- indium gallium zinc oxide in P2/m, monoclinic, oxygen divacancy (v_{O}–v_{O}), ordered cations, at the O sites with nearest neighbours 1 Ga + 3 In (d_avg = 2.15 Å) and 1 Ga + 3 In (d_avg = 2.15 Å), spin moment 1 μB in the +3 charge state and 0 μB in the +2 charge state: DFT (r2SCAN) (remark: one charge is never the lowest (negative U); such values missed their lab check) relaxation energy in charge state +3, from the equilibrium geometry of charge state +2 0.85 eV, Huang–Rhys factor for lattice relaxation after the charge-state change +2 → +3, evaluated in charge state +3 39, ħω_eff, charge state q = +3, along the +3/+2 configuration coordinate 17 meV, relaxation energy in charge state +2, from the equilibrium geometry of charge state +3 0.77 eV, Huang–Rhys factor for lattice relaxation after the charge-state change +3 → +2, evaluated in charge state +2 32, ħω_eff, charge state q = +2, along the +3/+2 configuration coordinate 18 meV
- monoclinic HfO2 in P21/c, interstitial Ir, net spin 1 μB at charge 0 and 0 μB at charge -1, in a metastable form at charge -1: HISS (remark: one charge is never the lowest (negative U); such values missed their lab check) relaxation energy in charge state 0, from the equilibrium geometry of charge state -1 1.41 eV, Huang–Rhys factor for lattice relaxation after the charge-state change -1 → 0, evaluated in charge state 0 47, ħω_eff, charge state q = 0, along the 0/-1 configuration coordinate 26 meV, relaxation energy in charge state -1, from the equilibrium geometry of charge state 0 1.48 eV, Huang–Rhys factor for lattice relaxation after the charge-state change 0 → -1, evaluated in charge state -1 47, ħω_eff, charge state q = -1, along the 0/-1 configuration coordinate 28 meV
- wurtzite GaN in P63mc, Sc on Ga's site next to a vacancy of Ga, net spin 2 μB at charge -1 and 1 μB at charge -2: DD-r²SCAN (remark: such values missed their lab check) relaxation energy in charge state -1, from the equilibrium geometry of charge state -2 0.61 eV, Huang–Rhys factor for lattice relaxation after the charge-state change -2 → -1, evaluated in charge state -1 14, ħω_eff, charge state q = -1, along the -1/-2 configuration coordinate 36 meV, relaxation energy in charge state -2, from the equilibrium geometry of charge state -1 0.65 eV, Huang–Rhys factor for lattice relaxation after the charge-state change -1 → -2, evaluated in charge state -2 15, ħω_eff, charge state q = -2, along the -1/-2 configuration coordinate 39 meV
- 4H-carborundum in P63mc, hexagonal, Pt in an interstitial position, M_tot = 0 μ_B at q = 0, M_tot = 1 μ_B at q = -1: HISS (remark: such values missed their lab check) relaxation energy in charge state 0, from the equilibrium geometry of charge state -1 0.86 eV, Huang–Rhys factor for lattice relaxation after the charge-state change -1 → 0, evaluated in charge state 0 27, ħω_eff, charge state q = 0, along the 0/-1 configuration coordinate 30 meV, ħω_eff, charge state q = -1, along the 0/-1 configuration coordinate 31 meV, emission FWHM at 0 K for hole capture in charge state -1 0.39 eV
- beta-trisilicon tetranitride in P63/m, hexagonal, Fe in an interstitial position, M_tot = 4 μ_B at q = +2, M_tot = 3 μ_B at q = +1: DD-r²SCAN (remark: such values missed their lab check) relaxation energy in charge state +2, from the equilibrium geometry of charge state +1 0.62 eV, Huang–Rhys factor for lattice relaxation after the charge-state change +1 → +2, evaluated in charge state +2 7.1, ħω_eff, charge state q = +2, along the +2/+1 configuration coordinate 76 meV, relaxation energy in charge state +1, from the equilibrium geometry of charge state +2 0.61 eV, Huang–Rhys factor for lattice relaxation after the charge-state change +2 → +1, evaluated in charge state +1 7.1, ħω_eff, charge state q = +1, along the +2/+1 configuration coordinate 74 meV
- α-quartz silicon dioxide in P3221, trigonal, Te substitutional on O, N↑ − N↓ equivalent to 2 μB at q = +2 and 1 μB at q = +1, higher-lying local minimum at q = +2: DFT (r2SCAN) (remark: such values missed their lab check) relaxation energy in charge state +1, from the equilibrium geometry of charge state +2 1.66 eV
- elemental silicon, Ag on a lattice site, M_tot = 2 μ_B at q = +1, M_tot = 1 μ_B at q = 0: HISS (remark: the spin is unsure; such values missed their lab check) relaxation energy in charge state +1, from the equilibrium geometry of charge state 0 0.11 eV, Huang–Rhys factor for lattice relaxation after the charge-state change 0 → +1, evaluated in charge state +1 6.3, ħω_eff, charge state q = +1, along the +1/0 configuration coordinate 18 meV, relaxation energy in charge state 0, from the equilibrium geometry of charge state +1 0.11 eV, Huang–Rhys factor for lattice relaxation after the charge-state change +1 → 0, evaluated in charge state 0 6.3, ħω_eff, charge state q = 0, along the +1/0 configuration coordinate 17 meV
- monoclinic zirconium oxide, Co substitutional on Zr, M_tot = 5 μ_B at q = +2, M_tot = 4 μ_B at q = +1: DFT (r2SCAN) (remark: the same atoms are lower as another defect; the spin is unsure; one charge would lose its carrier to a band; from an extrapolated curve; such values missed their lab check) relaxation energy in charge state +2, from the equilibrium geometry of charge state +1 0.68 eV, Huang–Rhys factor for lattice relaxation after the charge-state change +1 → +2, evaluated in charge state +2 17
- diamond-cubic Ge in Fd-3m, N on Ge's site, net spin 0 μB at charge +1 and 1 μB at charge 0: HISS (remark: such values missed their lab check) relaxation energy in charge state +1, from the equilibrium geometry of charge state 0 0.03 eV, Huang–Rhys factor for lattice relaxation after the charge-state change 0 → +1, evaluated in charge state +1 1.7, ħω_eff, charge state q = +1, along the +1/0 configuration coordinate 20 meV, relaxation energy in charge state 0, from the equilibrium geometry of charge state +1 0.03 eV, Huang–Rhys factor for lattice relaxation after the charge-state change +1 → 0, evaluated in charge state 0 1.6, ħω_eff, charge state q = 0, along the +1/0 configuration coordinate 20 meV
- HfZrO4 in Pc, Pt on Hf's site, net spin 1 μB at charge -5 and 0 μB at charge -6: DFT (r2SCAN) (remark: it has rearranged away from the named sites; one charge is never the lowest (negative U); an unsure charge correction; such values missed their lab check) relaxation energy in charge state -5, from the equilibrium geometry of charge state -6 0.99 eV, Huang–Rhys factor for lattice relaxation after the charge-state change -6 → -5, evaluated in charge state -5 34, ħω_eff, charge state q = -5, along the -5/-6 configuration coordinate 23 meV, relaxation energy in charge state -6, from the equilibrium geometry of charge state -5 1.03 eV, Huang–Rhys factor for lattice relaxation after the charge-state change -5 → -6, evaluated in charge state -6 36, ħω_eff, charge state q = -6, along the -5/-6 configuration coordinate 23 meV
- alpha-Al2O3 in R-3c, Pd on Al's site, net spin 2 μB at charge -1 and 1 μB at charge -2: hybrid DFT (HSE06) (remark: such values missed their lab check) relaxation energy in charge state -1, from the equilibrium geometry of charge state -2 1.52 eV, Huang–Rhys factor for lattice relaxation after the charge-state change -2 → -1, evaluated in charge state -1 33, ħω_eff, charge state q = -1, along the -1/-2 configuration coordinate 38 meV, relaxation energy in charge state -2, from the equilibrium geometry of charge state -1 1.51 eV, Huang–Rhys factor for lattice relaxation after the charge-state change -1 → -2, evaluated in charge state -2 36, ħω_eff, charge state q = -2, along the -1/-2 configuration coordinate 34 meV